Calculated properties

When a surface W atom (bonded to 10 W, and to O of the adsorbate; 0.1 Å above the adsorbate-free surface's top heavy atom; one of 4 alike) beside reacted MeSO3H (split into CH3O2S (on W) and OH (on W)) on bare W(110) slab (surface coverage 0.88 nm⁻²) is calculated with PBEsol ΔSCF on r2SCAN+rVV10 geometries (remark: its lab check passed, but had no case like this; other products may be lower), the W 4f7/2 core-level binding energy relative to E_F (calibrated against one experimental peak) is 31.39 eV and the W 4f7/2 relative binding energy (substrate line set to zero) is 0.00 eV.